DFT results

When AlB3N4 in Pm, monoclinic (-1% strain applied along the [001] axis) is calculated with r2SCAN+rVV10, the strain energy is 1.003 meV atom⁻¹ and the tension-positive uniaxial stress is -3.590 GPa.
We ran r2SCAN on NaBrF2 in P63/mmc (-1.5% uniaxial strain along [0001]) and found that its strain energy is 0.710 meV atom⁻¹ and its tension-positive uniaxial stress is -0.821 GPa.
When ZrTiSi in I4/mmm, tetragonal (under biaxial strain of -1.2% in the (001) plane) is calculated with PET-OMat-S (machine-learned potential), the strain energy is 4.190 meV atom⁻¹ and the mean in-plane normal stress in the tension-positive convention is -3.224 GPa.
When hafnium trisulfide (HfS3) in P2_1/m, monoclinic ([100]–[010] shear strain: +1.8%) is calculated with LDA, the strain energy is 0.695 meV atom⁻¹ and the tangential stress is 0.636 GPa.
When Ta2AlCo5 in C222 (+2.4% uniaxial strain along [100]) is calculated with EAM (force field), the strain energy is 4.506 meV atom⁻¹ and the tension-positive uniaxial stress is 4.460 GPa.
When bismuth oxyselenide (Bi2O2Se) in I4/mmm, tetragonal ([100]–[001] shear strain: +2.4%) is calculated with optB88-vdW, the strain energy is 0.731 meV atom⁻¹ and the tangential stress is 0.530 GPa.
We ran PBEsol on Ba2InPO6 in Fm-3m, cubic (under biaxial strain of +2.25% in the (001) plane) and found that its strain energy is 10.07 meV atom⁻¹ and its mean in-plane normal stress in the tension-positive convention is 5.612 GPa.
When monoclinic aluminum niobate (+1.5% strain applied along the [010] axis) is calculated with PBEsol, the strain energy is 2.218 meV atom⁻¹ and the tension-positive uniaxial stress is 4.010 GPa.